Relaxed structures from a DFT study of a free-standing (110) film of 6 cation layers cut from tetragonal (P42/nmc) Hf0.5Zr0.5O2; indexed on a 3.6 × 3.6 × 5.2 Å cell, Hf and Zr in alternate planes, at +1.5% biaxial strain, bare

They can include metastable forms, forms that only their symmetry keeps from distorting, and reference structures, such as a clean host or a free molecule. Many lattices were held, and may come from another functional. Learned potentials proposed many of the starting structures, and made any amorphous part.

A film (6 Hf, 24 O and 6 Zr atoms), relaxed in r2SCAN+rVV10:
36
Lattice="5.1384 0 0 0 5.2583 0 0 0 29" pbc="T T F"
O 4.403 3.284 7.023
O 1.699 0.721 7.234
Zr 3.169 4.588 7.879
Hf 0.482 2.005 8.115
O 1.76 3.453 8.777
O 4.14 0.821 8.92
O 4.171 3.595 9.584
O 1.363 1.142 9.96
Hf 2.638 2.674 10.574
Zr 5.039 5.143 10.746
O 0.992 3.438 11.476
O 3.784 1.397 11.727
O 3.566 4.044 12.03
O 0.84 0.527 12.532
Hf 0.041 2.503 13.032
Zr 2.668 0.169 13.34
O 1.901 2.232 13.835
O 4.11 1.264 14.547
O 4.458 3.817 14.487
O 1.832 4.55 14.962
Hf 2.912 2.792 15.571
Zr 0.102 0.041 15.896
O 1.534 1.522 16.415
O 3.672 4.282 16.911
O 4.007 1.715 17.224
O 0.953 4.501 17.645
Zr 2.463 0.618 18.172
Hf 4.752 3.216 18.528
O 1.198 1.963 19.031
O 3.3 4.395 19.421
O 3.58 1.705 19.97
O 0.555 4.096 20.305
Hf 2.002 2.803 20.864
Zr 4.417 0.124 21.097
O 0.831 1.435 21.712
O 3.182 4.092 21.977

A film (6 Hf, 24 O and 6 Zr atoms), relaxed in r2SCAN+rVV10:
36
Lattice="5.1384 0 0 0 5.2583 0 0 0 29" pbc="T T F"
O 1.618 4.567 7.01
O 4.157 1.883 7.234
Hf 0.395 3.309 7.917
Zr 2.899 0.578 8.047
O 1.446 1.841 8.831
O 4.088 4.348 8.823
O 1.356 4.262 9.636
O 3.676 1.322 9.958
Hf 2.28 2.695 10.609
Zr 4.95 5.201 10.747
O 3.899 3.6 11.493
O 1.189 1.334 11.696
O 1.225 3.885 12.098
O 3.948 0.839 12.595
Hf 5.012 2.641 13.106
Zr 2.315 5.153 13.387
O 3.229 3.237 14.001
O 1.013 1.377 14.414
O 0.669 4.017 14.528
O 3.176 0.362 15.214
Hf 2.385 2.449 15.674
Zr 5.109 0.101 15.936
O 4.247 2.174 16.424
O 1.538 3.867 16.926
O 1.307 1.234 17.293
O 4.215 4.507 17.599
Hf 5.095 2.752 18.236
Zr 2.455 5.129 18.461
O 3.674 1.514 18.993
O 1.415 3.628 19.44
O 1.467 0.879 20.14
O 4.031 3.786 20.105
Hf 2.826 2.274 20.848
Zr 0.339 4.771 21.12
O 4.109 1.006 21.706
O 1.592 3.487 21.99

A film (6 Hf, 24 O and 6 Zr atoms), relaxed in r2SCAN+rVV10:
36
Lattice="5.1384 0 0 0 5.2583 0 0 0 29" pbc="T T F"
O 4.501 4.05 7.023
O 1.714 1.394 7.29
Zr 3.268 0.084 7.902
Hf 0.544 2.763 8.136
O 1.991 4.057 8.695
O 4.106 1.664 9.032
O 4.384 4.357 9.579
O 1.349 1.928 9.97
Hf 2.929 3.184 10.475
Zr 0.08 0.585 10.827
O 1.592 4.47 11.358
O 3.677 1.687 11.777
O 4.013 4.256 12.089
O 1.011 1.496 12.585
Zr 2.445 0.018 13.105
Hf 4.774 2.769 13.429
O 0.714 4.53 14.04
O 3.576 1.245 14.453
O 3.228 3.797 14.513
O 0.647 2.214 15.164
Zr 5.021 0.156 15.66
Hf 2.507 2.488 15.969
O 1.71 0.514 16.47
O 4.123 4.034 16.972
O 3.906 1.386 17.273
O 1.559 3.427 17.523
Zr 2.651 5.132 18.255
Hf 5.051 2.663 18.428
O 1.196 1.138 19.042
O 3.52 3.588 19.419
O 3.561 0.822 20.076
O 0.799 3.456 20.219
Hf 2.083 2.013 20.88
Zr 4.533 4.594 21.12
O 0.865 0.728 21.764
O 3.298 3.291 21.977

A film (6 Hf, 24 O and 6 Zr atoms), relaxed in r2SCAN+rVV10:
36
Lattice="5.1384 0 0 0 5.2583 0 0 0 29.1" pbc="T T F"
O 3.946 1.768 6.985
O 1.366 4.302 7.057
Zr 2.696 0.483 7.82
Hf 0.129 3.049 7.931
O 3.831 4.28 8.64
O 1.2 1.506 8.766
O 3.558 1.356 9.661
O 0.915 3.789 9.789
Zr 4.588 5.076 10.524
Hf 2.051 2.358 10.654
O 3.434 3.677 11.404
O 0.947 0.875 11.552
O 3.599 0.829 12.234
O 1.119 3.318 12.434
Hf 5.085 1.82 13.217
Zr 2.521 4.572 13.267
O 3.806 3.183 14.003
O 1.426 0.905 14.301
O 4.021 0.697 14.807
O 1.569 3.699 15.094
Hf 2.875 2.185 15.703
Zr 0.332 5.03 16.021
O 4.152 3.493 16.587
O 1.394 1.368 16.931
O 3.938 1.077 17.432
O 1.163 4.181 17.811
Hf 5.013 2.624 18.348
Zr 2.46 0.246 18.657
O 3.736 3.938 19.211
O 1.353 1.759 19.519
O 3.994 1.568 20.162
O 1.6 4.591 20.474
Hf 2.897 3.153 21.038
Zr 0.356 0.653 21.265
O 4.199 4.373 21.91
O 1.617 1.936 22.115
